Calculated properties

Crystal & Space group & System & Method & Remark & Result \\
\hline
baddeleyite-type hafnium(IV) oxide & - & complex of barium incorporated on the hafnium sublattice and strontium incorporated on the hafnium sublattice, charge -2, on the O site with 3 Hf at 2.04 to 2.14 Å, atom: Sr with 7 O at 2.27 to 2.88 Å, part of the defect & HSE06 ΔSCF on r²SCAN geometries & such values missed their lab check, which had only other elements & Sr 3d binding energy minus that of strontium substituting for hafnium in charge state -2 0.80 eV \\
hafnium zirconate & Pc, no. 7 & complex of strontium incorporated on the hafnium sublattice and strontium incorporated on the hafnium sublattice, polar orthorhombic phase, Hf and Zr in alternate (001) planes, charge -2, atom: Sr with 8 O at 2.23 to 2.73 Å, part of the defect & HSE06 ΔSCF on r²SCAN geometries & such values missed their lab check, which had only other elements & Sr 3d binding energy minus that of strontium substituting for hafnium in charge state -2 0.11 eV \\
monoclinic zirconium(IV) oxide & P21/c, no. 14 & complex of chlorine incorporated on the oxygen sublattice and strontium incorporated on the zirconium sublattice, charge -1, on the O site with 3 Zr at 2.05 to 2.16 Å, atom: Sr with 6 O at 2.29 to 2.51 Å and 1 Cl at 2.75 Å, part of the defect & PBEsol ΔSCF on r²SCAN geometries & such values missed their lab check, which had only other elements & Sr 3d binding energy minus that of strontium substituting for zirconium in charge state -2 0.47 eV \\